Calculated properties

Calculations on the neutral point defect V_Sn in Ti4InSnC2 (space group P-6m2) (supercell size: 32 atoms, reference: pure elements) with MACE-MPA-0 (machine-learned potential) yield an energy of formation of 1.62 eV.

Calculations on a neutral Hg vacancy (site 2 of 2) in CdHg2Zn3Te6 (space group Cm) (36-atom cell, from the pure elements) with PET-OMAD-S+D3(BJ) (machine-learned potential) yield an energy of formation of 1.31 eV.

Calculations on a neutral Sr vacancy (site 1 of 2) in Sr3ZrFe2O9 (space group P-3m1) (45-atom cell, from the pure elements) with BEEF-vdW (remark: doubtful: it includes the strain energy of another functional's geometry) yield an energy of formation of 7.30 eV.

Calculations on the neutral point defect Kr_i in K7TaAs4 (space group Pmn2_1) (supercell size: 24 atoms, reference: pure elements) with r²SCAN yield an energy of formation of 1.25 eV.

Calculations on the neutral point defect La_i in LaTiO3 (lanthanum titanium trioxide) (space group P-1) (supercell size: 30 atoms, reference: pure elements) with r2SCAN+SOC (remark: doubtful: it includes the strain energy of another functional's geometry) yield an energy of formation of 1.02 eV.

With GGA-PBEsol, we obtain for a neutral V-on-Pd antisite (site 2 of 4) in V2Pd9Bi (space group P4/mmm) (24-atom cell, from the pure elements) an energy of formation of 0.38 eV.

With HSE, we obtain for the neutral point defect Sn_Cu (site 2 of 6) in NiCu11Sn4 (space group Pmm2) (supercell size: 32 atoms, reference: pure elements) (remark: doubtful: it includes the strain energy of another functional's geometry) an energy of formation of 1.36 eV.

With HSE, we obtain for the neutral point defect In_i in Ca5InGa2 (space group Fmmm) (supercell size: 32 atoms, reference: pure elements) (remark: doubtful: it includes the strain energy of another functional's geometry) an energy of formation of 0.65 eV.

With MS2, we obtain for the neutral point defect V_As (site 3 of 5) in ordered Ga0.8Al0.2As (space group Cm) (supercell size: 30 atoms, reference: pure elements) (remark: doubtful: it includes the strain energy of another functional's geometry) an energy of formation of 3.61 eV.

Calculations on a neutral O vacancy (site 5 of 6) in Sc2ZnVO6 (space group P1) (30-atom cell, from the pure elements) with r2SCAN+D3(BJ) (remark: doubtful: it includes the strain energy of another functional's geometry) yield an energy of formation of 5.35 eV.

Calculations on the neutral point defect V_Ni (next to 5 Ni and 7 Pt) in Pt7Ni5 (space group P2/m) (platinum-rich, 24 atoms/cell) with GGA-PBEsol (remark: doubtful: it relaxed to a cell whose proportions differ from the given one's by over 8%) yield an energy of formation of 1.29 eV.

With PET-OMat-S+D3(BJ) (machine-learned potential), we obtain for a neutral Al-on-As antisite (site 2 of 6) in GaAl6As6Sb (space group Cm) (42-atom cell, from the pure elements) an energy of formation of 3.48 eV.

With r²SCAN, we obtain for a neutral Si vacancy (next to 4 Ge) in SnGe6Si (space group Cm) (48-atom cell, from the pure elements) (remark: doubtful: a label or description may not fit the structure that was computed) an energy of formation of 2.50 eV.

Calculations on a neutral Al-on-Co antisite (site 1 of 2) in Ti2IrRhCo2Al2 (space group P-4m2) (32-atom cell, from the pure elements) with GGA-PBEsol yield an energy of formation of 0.90 eV.

With HSE, we obtain for a neutral Sn interstitial in TlSnCl3 (space group P-1) (30-atom cell, from the pure elements) (remark: doubtful: it includes the strain energy of another functional's geometry) an energy of formation of 1.90 eV.

With GGA-PBEsol, we obtain for the neutral point defect V_S (site 2 of 3) in a sheet of TaWS3Se (supercell size: 36 atoms, reference: pure elements) an energy of formation of 3.04 eV.

With HSE, we obtain for a neutral Hf vacancy in Hf2V3Fe (space group R-3m) (24-atom cell, from the pure elements) (remark: doubtful: it includes the strain energy of another functional's geometry) an energy of formation of 5.26 eV.

With HSE, we obtain for the neutral point defect V_Al (site 3 of 3) in La2Pt3Al4Sn (space group P-4m2) (supercell size: 30 atoms, reference: pure elements) (remark: doubtful: it includes the strain energy of another functional's geometry) an energy of formation of 1.28 eV.

Calculations on a neutral Ni vacancy in TaNiGe (space group P-62m) (27-atom cell, from the pure elements) with r2SCAN-L (remark: doubtful: it includes the strain energy of another functional's geometry) yield an energy of formation of 1.01 eV.

With rVV10, we obtain for the neutral point defect V_S (site 2 of 5) in Ti2Pt3S5Se5 (space group P3m1) (supercell size: 45 atoms, reference: pure elements) an energy of formation of 1.75 eV.

Calculations on the neutral point defect In_Se in In3SbSe2 (space group I4/mmm) (supercell size: 30 atoms, reference: pure elements) with MACE-MPA-0 (machine-learned potential) yield an energy of formation of 1.08 eV.

Calculations on the neutral point defect Ca_i in CaIn2Bi (space group P4/mmm) (supercell size: 32 atoms, reference: pure elements) with r²SCAN (remark: doubtful) yield an energy of formation of 0.18 eV.

With MS-PBEl, we obtain for the neutral point defect C_i in ordered ScTe0.5Se0.5 (space group P-6m2) (supercell size: 48 atoms, reference: pure elements) (remark: doubtful: it includes the strain energy of another functional's geometry) an energy of formation of 1.94 eV.

With r²SCAN, we obtain for the neutral point defect V_Ge (site 6 of 6) in SnSi2Ge3 (space group Pmm2) (supercell size: 24 atoms, reference: pure elements) an energy of formation of 2.74 eV.